Computed values

With r²SCAN, we obtain for an O atom (bonded to 1 In and 2 Zn; 3.08 Å from the defect) at an O vacancy holding one H (charge -1; as H on metal; the missing O was bonded to 1 In, 2 Ga and 1 Zn; nearest metals Ga at 1.8 Å, In at 2.5 Å, Ga at 2.5 Å, Zn at 2.7 Å and Zn at 2.9 Å) in a-InGaZnO4 at a low density of 5.53 g/cm³ (remark: not checked against measurements; a learned potential made the glass; it may ionize in a larger cell; metals trap two of the electrons, and in HSE06 such forms are almost never as stable as charge +1; includes a lasting rearrangement of the glass; without the cell's charged background, about 0.2 eV higher per unit of positive charge; with the core hole its sign may differ) an initial-state O 1s core-level shift (CLS) from the mean O binding energy in the defect-free film of -0.28 eV and an initial-state O 1s core-level binding energy shift relative to the same atom in the defect-free structure of 0.11 eV.